We ran HSE06 ΔSCF on r2SCAN+rVV10 geometries on a surface Hf atom (bonded to 6 O, and to C of the adsorbate; 0.9 Å below the adsorbate-free surface's top heavy atom) beside intact adsorbed ZnEt2 on pristine (-111) facet of m-HfO2 (surface concentration Γ = 0.76 nm⁻²) (remark: its lab check passed, but had no case like this; its calibration, in a metal, may not carry over; less sure for a transition metal in a compound) and found that its Hf 4f7/2 BE (vs. E_vac of the adsorbate-free surface, one-point calibration to experiment) is 21.58 eV.

We ran r2SCAN ΔSCF on r2SCAN+rVV10 geometries on a surface Ti atom (bonded to 8 Si, and to N of the adsorbate; level with the adsorbate-free surface's top heavy atom) beside intact adsorbed NH3 on bare C54-TiSi2(001) (coverage 0.64 per nm²) (remark: its lab check passed, but had no case like this; the thin slab distorts; the surface is metastable, as it has a lower form; its calibration, in a metal, may not carry over) and found that its Ti 2p3/2 XPS peak position on a Fermi-referenced binding-energy scale calibrated with one measured line is 454.01 eV.

When polar o-phase (Pca21) Hf0.5Zr0.5O2(001) with RuAl(110) top and bottom contacts shorted together (8 cation planes thick, ordered alloy, CsCl-type RuAl strained to fit the film, abrupt single-domain model, polarization counted from cubic fluorite, polarized from bottom to top, with one O vacancy in the outermost layer at the top interface, one per 79 Å², neutral cell, planes counted from the interface that the polarization points away from) is calculated with r2SCAN+rVV10 (remark: not checked against measurements), the local band energy relative to EF in cation plane 7, with the defect minus without is -0.07 eV and the local band energy relative to EF in cation plane 8, with the defect minus without is 0.04 eV.

We ran HSE06 on a vacancy on the O sublattice next to Sn incorporated on the Si sublattice in quartz (SiO2) (P3221) (charge -1, spin 1/2, about C1 symmetry, nucleus: Si with 3 O at 1.63 to 1.64 Å, 2.7 Å from the atom with the most spin) and found that its local spin population from Voronoi analysis is 0.307 electrons, its s-projected spin magnetization within the atom's PAW sphere is 0.086 electrons, its p-projected spin magnetization within the atom's PAW sphere is 0.087 electrons and its integrated d spin density inside the atomic PAW sphere is 0.008 electrons.

When a Ga atom (bonded to 4 O; 3.21 Å from the defect) at an O vacancy holding one H (charge +1; as H on metal; the missing O was bonded to 1 Ga and 3 Zn; nearest metals Zn at 1.7 Å, Zn at 1.8 Å, Zn at 2.6 Å, Ga at 3.2 Å and Ga at 3.2 Å) in amorphous oxide of Ga and Zn in the atomic ratio 1:1 is calculated with LAK on r2SCAN geometries (remark: such values missed their lab check; a learned potential made the glass; includes a lasting rearrangement of the glass), the ⁷¹Ga quadrupolar coupling constant C_Q is 19.3 MHz.

When Be-doped rock-salt MgO (4 Be replacing Mg in 16 formula units) (one special quasirandom structure, stress-free, space group P1, pseudo-cubic axes ordered a ≤ b ≤ c) is calculated with PBEsol (remark: the same calculation in PBEsol on the r2SCAN+rVV10 structure missed its lab check), the ε∞,aa is 3.19, the ε∞ (E ∥ b) is 3.20 and the ε∞ (E ∥ c) is 3.19.

When a Zn atom (bonded to 5 O; to 4 O without the defect; 2.92 Å from the defect) at an O vacancy (charge 0; the missing O was bonded to 2 In and 2 Zn; nearest metals Zn at 2.1 Å, In at 2.3 Å, Zn at 2.3 Å, In at 2.5 Å and Zn at 2.9 Å) in amorphous oxide with a metal composition of In:Ga:Zn = 5:1:6 is calculated with r²SCAN (remark: not checked against measurements; a learned potential made the glass; it may ionize in a larger cell; with the core hole its sign may differ), the initial-state chemical shift of the Zn 1s binding energy from its mean in the defect-free film is -0.09 eV and the ΔEB(Zn 1s, initial state) with respect to the same site in the defect-free cell is -0.08 eV.

When B on Zr's site in monoclinic ZrO2 (P21/c) (charge -1, B relaxed off the site, like an interstitial beside a vacancy, no free-carrier scattering, averaged over directions) is calculated with PBEsol (partly with r2SCAN force constants) + T-matrix and Boltzmann transport (remark: the same calculation in r2SCAN missed its lab check on dopants that give free carriers; the defect's scattering is probably a little low; the host's anharmonic force constants fit less well than usual), the 300 K lattice thermal conductivity at a defect density of 1E17 cm-3 is 10.7 W/mK, the lattice component of the thermal conductivity at 300 K with 1 × 10¹⁸ defects per cm³ is 10.7 W/mK, the κL at 300 K with 1 × 10¹⁹ defects/cm³ is 10.4 W/mK, the lattice thermal conductivity at 300 K for a defect concentration of 1 × 10²⁰ cm⁻³ is 8.35 W/mK and the lattice thermal conductivity at 300 K for a defect concentration of 1 × 10²¹ cm⁻³ is 4.22 W/mK.